{"formula": "Nb4O5Ti", "sg": "P4/mmm, tetragonal", "xc": "DFT-r2SCAN", "shear modulus [GPa]": 152, "Young's modulus [GPa]": 380}
{"formula": "NaMgPd3Hg4", "sg": "P6/mmm", "xc": "DFT-r2SCAN", "shear modulus [GPa]": 18, "Young's modulus [GPa]": 50}
{"formula": "FNSn2Sr6", "sg": "Fm-3m, cubic", "xc": "DFT-r2SCAN", "shear modulus [GPa]": 34, "Young's modulus [GPa]": 80}
{"formula": "In3SbSe2", "sg": "I4/mmm, tetragonal", "xc": "r²SCAN+rVV10", "shear modulus [GPa]": 29, "Young's modulus [GPa]": 75}